First-principles data

We ran DFT-r2SCAN on Sr2Ag3AuIn4 in P-4m2 and found that its calculated Eg^SOC is 0.00 eV.

When NaBa3PdO6 in R-3c is calculated with DFT-r2SCAN, the Ba-5d N(EF) per eV per Ba atom is 0.076, the Pd-4d N(EF) per eV per Pd atom is 1.60 and the O-2p N(EF) per eV per O atom is 0.74.

When Hf₃RuPd₂ in P4/mmm, no. 123 is calculated with DFT-r2SCAN, the minimum Hf–Ru interatomic distance is 2.80 Å and the minimum Hf–Pd interatomic distance is 2.81 Å.

When Ca₂Ga₂O₂Se₃ in P-3m1, no. 164 is calculated with r2SCAN+rVV10, the V/N is 20.7 Å³ per atom.

We ran r2SCAN+rVV10 on CuAlSnSe₄ in I-4, no. 82 and found that its calculated direct band gap is 0.91 eV and its calculated Eg^SOC is 0.87 eV. Measurements on CuAlSnSe4 (tetragonal) find a band gap of 1.9 eV.

When Ta₂GaAl in Cmcm, no. 63 is calculated with DFT-r2SCAN, the unscreened Drude plasma energy is 2.91 eV, the minimum Drude plasma frequency over polarization directions is 2.52 eV, the first (lowest) plasmon energy is 19.72 eV, the solar absorptance αs (opaque) is 44 %, the visible light transmittance of a 10 nm film is 21 % and the width of the hyperbolic region is 0.00 eV.

We ran DFT-HSE06 on ZnNb₄Te₈ in F-43m, no. 216 and found that its calculated direct band gap is 0.77 eV.

We ran DFT-r2SCAN on CdPdNpO₆ in P-31c, no. 163 and found that its formation energy relative to the convex hull is 51 meV/atom, its cohesive energy is 4.72 eV atom⁻¹, its ρ is 7.74 g cm⁻³ and its formation energy E_f calculated with spin–orbit coupling (SOC) is -1.806 eV atom⁻¹.

We ran DFT-r2SCAN on Pd₄SbTe in Cmc2₁, no. 36 and found that its n(Te 5s) per atom summed over filled states is 1.8, its occupied Te 5s band center relative to the Fermi level is -12.08 eV, its n(Te 5p) per atom summed over filled states is 4.1 and its occupied Te 5p band center relative to the Fermi level is -3.91 eV.

When Rb2CePu2S6 in C2/m is calculated with r2SCAN+rVV10, the magnetization M is 0.91 μB/atom.

We ran DFT-r2SCAN on Gd2S3-type Y2O3 in Pnma and found that its average atomic basin volume of yttrium from Bader analysis is 12.1 Å3 and its average atomic basin volume of oxygen from Bader analysis is 13.3 Å3.

We ran r2SCAN+rVV10 on Rb₂ZnPH in P2₁/m, no. 11 and found that its principal EFG component Vzz at the Zn site is 15.7 ×10²¹ V/m², its quadrupole asymmetry parameter for zinc is 0.36, its Zn quadrupolar coupling magnitude is 46.4 MHz, its highest pure quadrupole resonance frequency of zinc is 13.6 MHz, its principal EFG component Vzz at the P site is 2.37 ×10²¹ V/m² and its quadrupole asymmetry parameter for phosphorus is 0.41.

We ran DFT-r2SCAN on MgPtAs in F-43m, no. 216 and found that its 450 nm reflectance is 35 %, its 550 nm reflectance is 31 %, its 633 nm reflectance is 44 % and its 650 nm reflectance is 46 %.

When Ba₂UO₄ in Pbam, no. 55 is calculated with DFT-HSE06, the maximum absolute site-projected moment within U spheres is 1.62 μB.

We ran DFT-r2SCAN on Er₃CoGaS₇ in P6₃, no. 173 and found that its minimum Ga–S interatomic distance is 2.24 Å, its minimum Co–S interatomic distance is 2.43 Å and its minimum Er–S interatomic distance is 2.71 Å.

We ran DFT-r2SCAN on K₂NaScF₆ in I4/m, no. 87 and found that its electron effective mass in the ab plane is 34 m_0 and its me* along c is 23 m_0.

When Li4PtRhO6 in C2 is calculated with DFT-r2SCAN, the cohesive energy Ec including the spin-orbit interaction is 4.35 eV atom⁻¹.

We ran DFT-r2SCAN on La₃Y₄S₈ in C2/m, no. 12 and found that its ε″ (interband, 0.5 eV) is 11, its ε″ (interband, 0.75 eV) is 7.1, its ε″ (interband, 1 eV) is 6.0, its ε″ (interband, 1.25 eV) is 2.7, its ε″ (interband, 1.5 eV) is 1.5 and its ε″ (interband, 2 eV) is 1.6.

We ran r2SCAN+rVV10 on Tl₂NbOF₅ in I4mm, no. 107 and found that its electron effective mass in the ab plane is 9.8 m_0 and its me* along c is 17 m_0.

When PuSnOSe₂ in P4/nmm, no. 129 is calculated with r2SCAN+rVV10, the Pu-6d N(EF) per eV per Pu atom is 0.061, the Pu-5f N(EF) per eV per Pu atom is 1.42, the Sn-5s N(EF) per eV per Sn atom is 0.27, the Sn-5p N(EF) per eV per Sn atom is 0.16, the O-2p N(EF) per eV per O atom is 0.047 and the Se-4p N(EF) per eV per Se atom is 0.26.

We ran DFT-r2SCAN on ScPd₅Ga₂ in I4/mmm, no. 139 and found that its n(Sc 3d) per atom summed over filled states is 1.7, its occupied Sc 3d band center relative to the Fermi level is -2.62 eV, its n(Pd 4d) per atom summed over filled states is 9.3, its occupied Pd 4d band center relative to the Fermi level is -3.34 eV, its n(Ga 4s) per atom summed over filled states is 1.0 and its occupied Ga 4s band center relative to the Fermi level is -7.54 eV.

We ran DFT-r2SCAN on Mg₂AgIn in I4/mmm, no. 139 and found that its ε″ (interband, 0.5 eV) is 116, its ε″ (interband, 0.75 eV) is 65, its ε″ (interband, 1 eV) is 37, its ε″ (interband, 1.25 eV) is 27, its ε″ (interband, 1.5 eV) is 20 and its ε″ (interband, 2 eV) is 20.

We ran DFT-r2SCAN on Ta₄Ru₅Ga in P4/mmm, no. 123 and found that its worst-axis ρ0λ is 56.8 ×10⁻¹⁶ Ω m² and its spin polarisation of the current is 0.0 %.

When KBS2O8 in P4/ncc is calculated with DFT-r2SCAN, the electron effective mass in the ab plane is 0.61 m_0 and the me* along c is 0.59 m_0.